First-principles data

Task: estimate the PET-OMAD-S (machine-learned potential) result for Ti2HfTa2Si5 [R3m].
Answer: bulk modulus K 132 GPa